Computed values

HSE06 predicts that technetium on the silicon site in zinc-blende GeSi (an ordered alloy, charge 0, spin 1/2, about D2d symmetry, nucleus: Ge with 4 Si at 2.40 to 2.41 Å, 6.06 Å from the atom with the most spin, mean of 8 alike) (remark: the isotropic part lacks core polarization) has a principal ⁷³Ge hyperfine value (smallest in size) of 0.30 MHz, a principal ⁷³Ge hyperfine value (middle in size) of 0.30 MHz and a principal ⁷³Ge hyperfine value (largest in size) of 0.76 MHz. HSE06 predicts that magnesium on the silicon site neighboring germanium on the silicon site in β-N4Si3 (charge -1, spin 1/2, about Cs symmetry, nucleus: Ge with 4 N at 1.81 to 1.82 Å, part of the defect, 1.82 Å from the atom with the most spin) (remark: the isotropic part lacks core polarization) has a principal ⁷³Ge hyperfine value (smallest in size) of 14.6 MHz, a principal ⁷³Ge hyperfine value (middle in size) of 15.1 MHz and a principal ⁷³Ge hyperfine value (largest in size) of 16.4 MHz. HSE06 gives the antimony–vacancy pair in diamond-cubic Ge (at the measured lattice, charge -1, spin 1, about C3v symmetry, nucleus: Ge with 4 Ge at 2.45 to 2.48 Å, 4.26 Å from the atom with the most spin, mean of 6 alike) (remark: the ground state is unsure; probably depends on the cell's size; the isotropic part lacks core polarization) a principal ⁷³Ge hyperfine value (smallest in size) of -1.79 MHz, a principal ⁷³Ge hyperfine value (middle in size) of -1.90 MHz and a principal ⁷³Ge hyperfine value (largest in size) of -5.19 MHz. HSE06 predicts that vanadium on the germanium site in rutile GeO2 (P42/mnm) (charge 0, spin 1/2, about D2h symmetry, nucleus: Ge with 6 O at 1.87 to 1.91 Å, 3.44 Å from the atom with the most spin, mean of 4 alike) (remark: the isotropic part lacks core polarization) has a principal ⁷³Ge hyperfine value (smallest in size) of -0.68 MHz, a principal ⁷³Ge hyperfine value (middle in size) of -0.69 MHz and a principal ⁷³Ge hyperfine value (largest in size) of -0.87 MHz.